First-principles data

Na$_{2}$B$_{8}$O$_{13}$ (sodium octaborate) (P2$_{1}$/c, no. 14) | HSE06+D3 | E$_{f}$: -2.52 eV atom⁻¹ [experiment: formation enthalpy = -1413.2 kcal/mol (298 K)]
Ag$_{2}$Nb(S$_{2}$)(P$_{2}$S$_{6}$) (Pnma, no. 62) | BLYP | E$_{f}$: -0.37 eV atom⁻¹